Calculated properties

crystal & system & theory & remark & result \\
\hline
chlorine-passivated Ge(100)-2×1 surface with one chlorine atom on each dimer atom & etch step (*Ge)2(*GeCl)GeCl + HF(g) → (*Ge)2GeClF + *GeHCl (HF breaking the Ge-Ge dimer bond), 1.28 nm² slab model & HSE06-D3(BJ)//r2SCAN+rVV10 & not checked against measurements & E$_{ads}$ of the reactant (negative if bound) -0.16 eV; E$_{rxn}$ (product minus isolated reactants) 0.50 eV; reaction energy ΔE at the best site identified (product minus isolated reactants) 0.40 eV \\
α-quartz SiO2(0001) with 9.7 geminal silanols per nm² & etch step (*O)2SiF2 + H2(g) → (*O)SiHF2 + *OH (H2 breaking the Si-O back bond), 1.44 nm² cell & rev-vdW-DF2//r2SCAN+rVV10 & not checked against measurements & E$_{ads}$ of the reactant (negative if bound) -0.08 eV; E$_{rxn}$ (product minus isolated reactants) 0.99 eV; reaction energy ΔE at the best site identified (product minus isolated reactants) 0.84 eV \\
H-covered Si(001)-2×1, strained by +1.5% in its plane & reaction GeH4(g) + H* → GeH3* + H2(g) (exchange with a surface group; the molecule's Ge atom gives one of its own H atoms to the leaving group, and takes the surface's) at a surface Si atom, 2.44 nm² cell & ωB97M-V//r2SCAN+rVV10 & not checked against measurements & reactant adsorption energy (negative if bound) -0.28 eV; energy of reaction between isolated reactants and isolated products -0.25 eV; reaction energy from separated reactants to adsorbed products, before desorption -0.29 eV; energy needed to release the adsorbed product into the gas phase 0.04 eV \\
amorphous Si$_3$N$_4$ substrate covered with NH$_2$ at 4.3 per nm² and NH at 4.3 per nm² & etch step (*N)2SiF2 + HCl(g) → (*N)SiClF2 + *NH (HCl breaking the Si-N back bond; once the site has reacted with 1 HF), cleavage of the 1.73 Å bond of the Si initially coordinated by F at 1.59 and 1.61 Å and N at 1.73 and 1.75 Å, cell area 1.16 nm² & HSE06-D3(BJ)//r2SCAN+rVV10 & not checked against measurements; one patch of a glass that a learned potential made; one site of one small amorphous model; the surface is metastable, as it has a lower form & E$_{ads}$ of the reactant (negative if bound) -0.39 eV \\
α-AlF$_3$(01-12) at its sixfold-coordinated site & ligand transfer F* + HCl → Cl* + HF, which hands Cl to a top Al atom (originally bonded to 6 F), A = 1.92 nm² per surface cell & rev-vdW-DF2//r2SCAN+rVV10 & not checked against measurements & reactant adsorption energy before reaction (negative means binding) -0.94 eV; E$_{rxn}$, isolated reactants to isolated products 0.35 eV; reaction energy from the separated reactants to the adsorbed products, before desorption -0.94 eV; energy of the desorbed gaseous product relative to its adsorbed state 1.29 eV \\
clean Si(001)-2×1, with its top two layers of Ge & reaction SiH2Cl2(g) → SiHCl2* + H* (dissociative adsorption) at the two atoms of one dimer (bare Ge and bare Ge), 2.36 nm² cell & HSE06-D3(BJ)//r2SCAN+rVV10 & not checked against measurements & reactant adsorption energy (negative if bound) -0.61 eV; energy change on going from the separated reactants to the product -1.81 eV \\
clean InAs(001) beta2(2x4) & reaction AsH3(g) → AsH2* + H* (dissociative adsorption) at the two atoms of one dimer (bare As and bare As), top-layer dimer, 2.96 nm² cell & RPBE//r2SCAN+rVV10 & not checked against measurements & reactant adsorption energy (negative if bound) 0.00 eV; energy change on going from the separated reactants to the product 0.56 eV \\